Calculated properties

With MACE-MPA-0 (machine-learned potential), we obtain for Ge3C (space group P63mc) ((0001) biaxial strain, ε_∥ = +2.25%, ε_⊥ = 0) an E(ε) − E(0) of 11.77 meV/atom and an average in-plane stress (σ_xx + σ_yy)/2 (tensile > 0) of 4.614 GPa.

Calculations on InAl2Bi3 (space group P3m1) with PBE yield a bulk elastic modulus of 36 GPa.

Calculations on CdHgSSe (space group P3m1) ((0001) in-plane biaxial strain of -1%) with PET-OMAD-S (machine-learned potential) yield a wavenumber of the lowest-lying optical phonon at the Brillouin zone centre (negative if imaginary) of 25.28 cm^-1.

Calculations on PtCu3Al8 (space group C222) (+1.5% biaxial strain in the (001) plane) with rSCAN yield a density of states within about 0.4 eV of the Fermi energy of 0.374 states/eV per atom.